DFT results

According to PBE0-D3(BJ)//ωB97X-D3(BJ), the protonolysis reaction WF6(g) + H2O2(g) → W(OOH)F5(g) + HF(g) (remark: the same calculation in ωB97M-V missed its lab check on transition metals' reaction enthalpies) has a reaction enthalpy ΔH_r (298 K) of 20.7 kJ mol⁻¹.